Simulation summary

r2SCAN meta-GGA gives LaAg7O12 (Im-3) a density of states within about 0.4 eV of the Fermi level of 0.309 states/eV per atom.